{"formula": "InGaZnO4 (amorphous, quench rate = 3 K/ps)", "case": "O atom (bonded to 1 In, 1 Ga and 2 Zn at 1.86 to 2.17 Å) (the lower in coupling of 2 such), sample 1, generated by quenching, no defect introduced", "xc": "r²SCAN", "remark": "such values missed their lab check; a learned potential made the glass", "NQCC C_Q for ¹⁷O [MHz]": 2.39, "electric-field-gradient (EFG) asymmetry η": 0.15}